## aluminum nitride AlN (P6_3mc, no. 186), ordered Ga-for-Al substitution (1 per 6 Al sites), B4 parent lattice, cell formula Al5GaN6, cell symmetry P31m, total charge 0, tensile axis [0001], uniaxial stress conditions
r2SCAN results
transverse strain ε_[2-1-10] under an applied tensile strain of 15%: -1.3 %
transverse strain ε_[2-1-10] under an applied tensile strain of 16.2%: -1.2 %
transverse strain ε_[2-1-10] under an applied tensile strain of 17.5%: -0.9 %